- dried amorphous SiO2, with strained, exposed Si and 1.4 free OH per nm², O atom (in C2H4O; bonded to C, and to Si of the surface) of reacted MeCHO (inserted into a surface Si-O bond), coverage 0.69 per nm²: r2SCAN on r2SCAN+rVV10 geometries (remark: one small patch, and a learned potential made the glass; the surface is metastable, as it has a lower form; other products may be lower) Bader charge on O in the ground state -1.40 e, atoms-in-molecules (AIM) charge on O with the core vacancy present and its charge counted -0.79 e, adsorbate Bader electron gain in the core-hole state (overstates charge transfer) 0.26
- hydroxylated monoclinic ZrO2(-111), with 4.5 bridging OH per nm², surface O atom (bonded to H, O and Zr; donating an H bond to F; 0.2 Å above the adsorbate-free surface's top heavy atom) beside reacted F2 (split into 2 × F (on Zr)), coverage 0.75 per nm²: r2SCAN on r2SCAN+rVV10 geometries (remark: other products may be lower; less sure, as electrons probably drifted into a level that the hole pulls down) atoms-in-molecules (AIM) charge on O with the core vacancy present and its charge counted -0.46 e
- rutile SnO<sub>2</sub> (P4<sub>2</sub>/mnm), missing O atom, charge +2, atom: O with 3 Sn at 2.02 to 2.21 Å, 2.5 Å from the defect: DFT-r2SCAN ground-state Bader charge of O -1.25 e, Δq<sub>Bader</sub>(O) relative to the pristine bulk 0.04 e
- hydroxylated m-HfO<sub>2</sub>(-111) with terminal and bridging OH coverages of 2.3 and 2.3 nm⁻², surface O atom (bonded to 3 Hf, and to Ru of the adsorbate; 1.4 Å below the adsorbate-free surface's top heavy atom; one of 2 alike) beside the adsorbed product of the step O-H* + Ru(EtCp)2 → O-Ru(EtCp)* + EtCpH, coverage = 0.76/nm2: r2SCAN on r2SCAN+rVV10 geometries (remark: the product may have lower forms) Bader charge on O in the ground state -1.31 e, atoms-in-molecules (AIM) charge on O with the core vacancy present and its charge counted -0.82 e, range of initial-state O 1s core-level shifts among like atoms (max − min) 0.19 eV